Ca2Sr3Ge2N6(110) slab (C2/m) by r²SCAN => surface energy per unit area 1.02 J m-2
Al4CuZr(114) slab (I4/mmm) by r²SCAN => surface energy per unit area 1.36 J m-2
Y2Ca2NaAsS4(31-2) slab (C2/m) by r²SCAN+rVV10 => surface energy per unit area 0.67 J m-2
Ti3Bi2La2O12(111) slab (Aea2) by r²SCAN => surface energy per unit area 1.14 J m-2